## NiPd8Pt [Cmmm, orthorhombic]
AM05 results
remark: doubtful
total magnetic moment per atom: 0.27 μB per atom

## Mn2YZn [R3m, rhombohedral]
AM05 results
total magnetic moment per atom: 0.00 μB per atom